Calculated properties

Si(111) covered by 1 ML H (one per top Si atom), etch step (*Si)GeCl3 + Cl(g) → *Si• + GeCl4(g) (Cl• breaking the last Ge-Si back bond, from the Ge side), 1.15 nm² surface cell by rev-vdW-DF2//r²SCAN+rVV10 (remark: r2SCAN+rVV10 missed its lab check on barriers; its electronic state is in doubt; semilocal DFT tends to lower or remove radicals' barriers; the saddle covers only a later part of the step) => activation barrier (from the start of the path) 0.17 eV, overall barrier (largest rise from any state to a later one, desorption included) 0.35 eV
amorphous SiO2 with 4.1×10¹⁴ OH/cm², reaction OH* + CF3C2H4SH → C3H4F3S* + H2O, 1.45 nm² supercell by HSE06-D3(BJ)//r²SCAN+rVV10 (remark: r2SCAN+rVV10 missed its lab check on barriers; an unconfirmed saddle; one patch of a glass that a learned potential made; the slab has a lower form) => activation barrier (from the adsorbed state) 1.43 eV, transition-state energy (relative to the separated reactants) 0.67 eV
a-Si3N4 with 4.3 NH2/nm² and 4.3 NH/nm², reaction CoCp(CO)2 → Co(C5H5)(CO)* + CO (CoCp(CO)2 = dicarbonyl(cyclopentadienyl)cobalt), 1.16 nm² supercell by r²SCAN+rVV10 (remark: this method missed its lab check on barriers; a spin crossing wasn't calculated; its edge-sharing tetrahedra may be unusually reactive; its electronic state is in doubt; one patch of a glass that a learned potential made; the slab has a lower form) => activation barrier (from the adsorbed state) 1.41 eV, transition-state energy (relative to the separated reactants) 0.66 eV
hydrogen-terminated (100) surface of Si0.5Ge0.5 (2×1 reconstruction, one H per dimer atom), reaction Si-H* + ZrCl4 → Si-ZrCl3* + HCl (ligand exchange on a hydrogen-ended surface), 1.22 nm² surface cell by rev-vdW-DF2//r²SCAN+rVV10 (remark: not checked against measurements; one random arrangement of the alloy) => activation barrier (from the adsorbed state) 1.56 eV, transition-state energy (relative to the separated reactants) 1.11 eV, reverse barrier (from the adsorbed products) 0.19 eV, overall barrier (largest rise from any state to a later one, desorption included) 1.74 eV